Computed values

1. a-In-Ga-O (cation ratio In:Ga = 3:1), In atom (bonded to 6 O; 3.40 Å from the defect) at an O vacancy holding one H (charge +1; as H on metal; the missing O was bonded to 2 In and 2 Ga; nearest metals Ga at 1.9 Å, In at 2.3 Å, Ga at 2.4 Å, In at 2.5 Å and Ga at 3.4 Å): DFT-r2SCAN (remark: such values missed their lab check, which had only other elements; a learned potential made the glass; the structure isn't a minimum in HSE06; includes a lasting rearrangement of the glass) ¹¹⁵In NMR quadrupolar coupling parameter C_Q 79 MHz, EFG asymmetry parameter η 0.87